* ScMnSi (P-62m): r2SCAN theoretical density 4.30 g cm⁻³, energy relative to competing phases 8 meV/atom, cohesive energy 4.65 eV per atom, electronic density of states at the Fermi level N(E_F) 0.56 per eV per atom; vs experiment: density 4.44 g/cm³ (Fe2P type, X-ray density, X-ray diffraction)
* zircon-type YPO4: r2SCAN theoretical density 4.25 g cm⁻³, cohesive energy 6.45 eV per atom; vs experiment: density 4.307 g/cm³ (xenotime (zircon type), 299 K, X-ray density, X-ray diffraction)
* TcP2O7 (I-42d): r2SCAN average volume per atom 12 Å3/atom
* NaFe2O2N (Cmc21): r2SCAN ΔE_f -1.1 eV per atom
* Ti2VRu4Si (P4/mmm): r2SCAN average volume per atom 14 Å3/atom
* Pb6Sn3S10 (I-4m2): r2SCAN theoretical density 6.23 g cm⁻³, cohesive energy 3.50 eV per atom, electronic density of states at the Fermi level N(E_F) 0.11 per eV per atom
* cubic BaCl2: r2SCAN+rVV10 bulk elastic modulus 34 GPa; vs experiment: BaCl2 (Pnma): bulk modulus 47.2 GPa
* Ti2AlN (P63/mmc): r2SCAN+rVV10 theoretical density 4.37 g cm⁻³, energy relative to competing phases -40 meV/atom, cohesive energy 5.92 eV per atom, electronic density of states at the Fermi level N(E_F) 0.45 per eV per atom; vs experiment: density 4.3 g/cm³
* perovskite TbVO3 (Pnma): r2SCAN+U ΔE_f -3.3 eV per atom
* AlOF (Pnma): PBE theoretical density 3.28 g cm⁻³, energy relative to competing phases 60 meV/atom, cohesive energy 5.73 eV per atom
* B2CS (Pna21): r2SCAN average volume per atom 9 Å3/atom
* CeIrBe (P4/nmm): r2SCAN average volume per atom 18 Å3/atom
* CoCrO(AsO4) (C2/c): r2SCAN average volume per atom 11 Å3/atom
* Ba2SnWO6 (R3): r2SCANh average volume per atom 17 Å3/atom
* KNiF5 (C2/c): r2SCAN theoretical density 3.38 g cm⁻³, energy relative to competing phases 60 meV/atom, cohesive energy 3.55 eV per atom
* CoMn3S4 (Pm): r2SCAN average volume per atom 21 Å3/atom